Computed values

K<sub>3</sub>Bi<sub>3</sub>NpS<sub>8</sub> in R-3m, no. 166 / r²SCAN+rVV10 / electron density of states mass 12 m_e / effective density of conduction states at 300 K 1.1e+21 per cm³ / distance to the next conduction band of its spin 0.00 eV / hole mass 2.2 m_e / hole density of states mass 4.0 m_e / effective density of valence states at 300 K 2e+20 per cm³
Rb<sub>3</sub>PmSm<sub>2</sub>S<sub>6</sub> in C2/m, no. 12 / r²SCAN+rVV10 / electron density of states mass 1.4 m_e / effective density of conduction states at 300 K 3.9e+19 per cm³ / distance to the next conduction band 0.38 eV / hole mass 0.90 m_e / hole density of states mass 1.8 m_e / effective density of valence states at 300 K 6e+19 per cm³
AgInS<sub>2</sub> in R3m, no. 160 / r2SCAN meta-GGA / electron density of states mass 0.13 m_e / effective density of conduction states at 300 K 1.2e+18 per cm³ / distance to the next conduction band 3.01 eV / hole mass 0.82 m_e / hole density of states mass 4.2 m_e / effective density of valence states at 300 K 2.2e+20 per cm³
Ac<sub>2</sub>SeS<sub>2</sub> in P-3m1, no. 164 / r²SCAN+rVV10 / electron density of states mass 1.2 m_e / effective density of conduction states at 300 K 3.3e+19 per cm³ / distance to the next conduction band 1.02 eV / hole mass 0.70 m_e / hole density of states mass 0.68 m_e / effective density of valence states at 300 K 1.4e+19 per cm³